Crystal  Symmetry  Case  Theory  Remark  Result
HfZr2S6  P-31m  -  r²SCAN+D3(BJ)  -  arithmetic mean of the Voigt and Reuss shear moduli 26.62 GPa; aggregate Young's modulus Y (VRH) 64.99 GPa; elastic tensor component C$_{11}$ 147.2 GPa; elastic tensor component C$_{12}$ 28.87 GPa; elastic tensor component C$_{13}$ 8.55 GPa; elastic tensor component C$_{33}$ 38.58 GPa
Cd$_{4}$SeTe$_{3}$  #38  -  Stillinger-Weber (force field)  -  arithmetic mean of the Voigt and Reuss shear moduli 21.98 GPa; aggregate Young's modulus Y (VRH) 56.73 GPa; polycrystalline Poisson's ratio ν (Hill average) 0.290; longitudinal sound velocity v$_{l}$ (polycrystalline) 3.566 km s⁻¹; transverse sound velocity v$_{t}$ of the polycrystalline aggregate 1.938 km s⁻¹; θ$_{D}$ from the mean sound velocity 202.1 K
BaMgY$_{2}$O$_{5}$(100) slab  #71  7.5 Å film  HSE12  -  ionization potential 5.15 eV
Ti2Ni2CuAl5  P4/mbm  (100) surface, 4.3 Å film  hybrid DFT (HSE06)  doubtful: it includes the strain energy of another functional's geometry  surface formation energy 2.04 J m-2
HfNiCuIn  #216  Sc dopant on a Hf site, 1 in 8  DFT (r2SCAN)  -  substitution energy -0.29 eV
AgZn$_{2}$MnS$_{4}$  #121  -  DFT-PBEsol  -  a-axis length 5.335 Å; c 11.11 Å
CaScAu$_{4}$(101) slab  #123  13.3 Å film  DFT (r2SCAN)  -  ⟨d$_{NN}$⟩ 2.874 Å; extent of the slab's atomic coordinates along the surface normal 12.11 Å; minimum distance between any two atoms 2.736 Å
RbMnCl$_{3}$  #221  neutral Mn vacancy, 40-atom cell  DFT (r2SCAN)  -  calculated largest E$_{g}$ near the Fermi energy 2.165 eV; calculated E$_{LUMO}$ − E$_{HOMO}$ 0.000 eV
AuAgSb  #216  neutral Sb vacancy, 24-atom cell, from the pure elements  r²SCAN+SOC  -  ΔE$_{f}$ 1.66 eV
D022 TaAl$_{3}$  -  Pd dopant on an Al site (site 2 of 2), 1 in 27  SevenNet-0 (machine-learned potential)  -  substitution energy -1.00 eV
Ti$_{3}$Ni  #123  -  hybrid DFT (HSE06)  -  calculated band gap E$_{g}$ 0.00 eV
CsRb$_{3}$Pd$_{2}$H$_{4}$  #38  -  hybrid DFT (HSE06)  -  mean Rb–neighbor distance (5 nearest neighbors) 3.097 Å
MgZn$_{4}$O$_{5}$  #160  N dopant on an O site (site 4 of 5), 20% N  DFT-PBEsol  doubtful  total spin moment per cell 0.097 μ_B; largest atomic spin magnetic moment 0.048 μ_B
BaCa3Sn2Sb4  C2  -  PET-MAD-S 1.6 (machine-learned potential)  -  formation enthalpy -0.81 eV per atom
RuIr  P-6m2  -  PBEsol+DMFT  -  largest paramagnetic-state d-shell local moment at long times 0.105 μ_B; largest instantaneous d-shell magnetic moment 1.589 μ_B
Ba$_{2}$MgAs$_{2}$(100) slab  #36  9.1 Å film  DFT (r2SCAN)  -  CBM depth below vacuum 2.46 eV
ZrPd$_{6}$Bi  #123  Pb dopant on a Bi site, 1 in 4  r²SCAN+SOC  doubtful: it includes the strain energy of another functional's geometry  substitution energy -0.60 eV
Zr$_{5}$Te$_{6}$  #164  Nb dopant on a Zr site (site 1 of 4), 1 in 15  hybrid DFT (HSE06)  -  substitution energy 1.57 eV
AgIn$_{6}$Au$_{5}$Sn$_{3}$  #1  -  DFT-PBEsol  -  mean density of states in a window of roughly ±0.4 eV centred on E$_{F}$ 0.343 states/eV per atom
ScInGa2O6  Cm  -  r²SCAN+D3(BJ)-ATM  -  calculated largest E$_{g}$ near the Fermi energy 2.780 eV; calculated E$_{LUMO}$ − E$_{HOMO}$ 2.780 eV
Ti$_{4}$O$_{5}$  #87  W dopant on a Ti site, 1 in 16  hybrid DFT (HSE06)  -  mean density of states in a window of roughly ±0.4 eV centred on E$_{F}$ 0.205 states/eV per atom
CsKNa$_{2}$Te$_{2}$(10$\bar{1}$0) slab  #164  4.6 Å film  HSE12  -  CBM depth below vacuum 1.82 eV
wurtzstannite CZGeS  -  Pb_Cu center, on 1 of 8 sublattice sites  DFT-PBEsol  -  substitution energy 1.82 eV
FeCr$_{2}$S$_{4}$(010) slab  #12  7.8 Å film  SCAN+rVV10  -  magnetic moment 0.79 μB/atom